Computed values

At the DFT-r2SCAN level, a Ga atom (bonded to 4 O at 1.81 to 1.88 Å) in amorphous Ga2O3 (pristine, quenched model 7) (remark: such values missed their lab check; a learned potential made the glass) shows a quadrupole interaction constant C_Q of the ⁷¹Ga nucleus of -20.7 MHz and an electric-field-gradient (EFG) asymmetry η of 0.60.

At the DFT-r2SCAN level, a Ga atom (bonded to 5 O; 3.46 Å from the defect) at an O vacancy (charge 0; the missing O was bonded to 3 Ga; nearest metals Ga at 1.7 Å, Ga at 2.2 Å, Ga at 2.2 Å, Ga at 3.4 Å and Ga at 3.5 Å) in amorphous In-Ga oxide (In:Ga = 1:5) (remark: such values missed their lab check; a learned potential made the glass; includes a lasting rearrangement of the glass) shows a quadrupole interaction constant C_Q of the ⁷¹Ga nucleus of 13.3 MHz and an electric-field-gradient (EFG) asymmetry η of 0.58.

According to HSE06 on r2SCAN geometries, a Ga atom (bonded to 6 O; 2.61 Å from the defect) at interstitial H (charge -1; as H on metal; nearest metals Ga at 1.6 Å, Ga at 2.3 Å, Ga at 2.6 Å, Ga at 3.0 Å and Ga at 3.2 Å) in amorphous Ga-Zn oxide (Ga:Zn = 5:1) (remark: such values missed their lab check; a learned potential made the glass; usually not the lowest form at this charge) has a quadrupole interaction constant C_Q of the ⁷¹Ga nucleus of 16.6 MHz.

At the DFT-r2SCAN level, a Ga atom (bonded to 5 O at 1.87 to 2.04 Å) in amorphous oxide of Ga and Zn in the atomic ratio 2:1 (pristine, quenched model 5) (remark: such values missed their lab check; a learned potential made the glass) shows a quadrupole interaction constant C_Q of the ⁷¹Ga nucleus of 15.9 MHz and an electric-field-gradient (EFG) asymmetry η of 0.37.